## orthorhombic BeCdSe₂ (Pna2₁), (100)-oriented surface, 10.1 Å thick layer
HISS results
calculated energy gap: 3.31 eV

## orthorhombic stannic oxide (SnO₂) (Pnma)
r2SCAN results
calculated energy gap: 1.72 eV
observed: SnO2 (phase not stated): band gap 3.6 eV (bulk, approximate)

## IrAsTe (Pca21), (010) surface, 18.5 Å film
HSE06 results
calculated energy gap: 1.12 eV

## Tl3InSc4O8 (Pm)
r2SCAN results
calculated energy gap: 2.04 eV